DFT results

1. RaSnF6 (R-3): HISS+SOC mean electron effective mass 0.56 m_e
2. Mg₃NiO₄ (Cmmm, orthorhombic): r2SCAN mean electron effective mass 1.44 m_e
3. Cs₂TeCl₄I₂ (I4/mmm, tetragonal): r2SCAN+D3(BJ)-ATM mean electron effective mass 0.39 m_e
4. Be₃HgTe₂S₂ (Cmm2, orthorhombic): WC mean electron effective mass 0.16 m_e
5. ordered Cd₀.₈Zn₀.₂S₀.₈Se₀.₂ (R3m, rhombohedral): LDA mean electron effective mass 0.08 m_e
6. In2BP3 (I-4m2): PBEsol+D3 (remark: doubtful) mean electron effective mass 0.28 m_e
7. ordered AgCNTe₀.₅S₀.₅ (Pmn2₁, orthorhombic): r2SCAN mean electron effective mass 0.64 m_e
8. ordered Mg₀.₅Hg₀.₅Te₀.₇₅Se₀.₂₅ (Pm, monoclinic): r2SCAN mean electron effective mass 0.11 m_e
9. ordered Cu₂Zn₀.₅Cd₀.₅SiS₂Se₂ (P1, triclinic): SCAN+rVV10 mean electron effective mass 0.17 m_e
10. SnBiSbTe₄ (P2/m, monoclinic), 2D form, 1 monolayer: rVV10 mean electron effective mass 0.10 m_e
11. Li₂AgAsSeS₃ (Cm, monoclinic): MVS (remark: doubtful) mean electron effective mass 0.64 m_e
12. ordered Ga₀.₈Al₀.₁In₀.₁As₀.₂P₀.₈ (C2, monoclinic): r2SCAN mean electron effective mass 0.22 m_e
13. BaPbAl₄S₈ (P422, tetragonal): r2SCAN mean electron effective mass 1.63 m_e
14. CuAg₃Bi₂O₆ (Pc, monoclinic): AM05 mean electron effective mass 1.71 m_e
15. Sn4GeSe5 (I4): r2SCAN mean electron effective mass 0.18 m_e
16. Pb₄TeSO₁₀ (Cm, monoclinic): PBEsol mean electron effective mass 0.53 m_e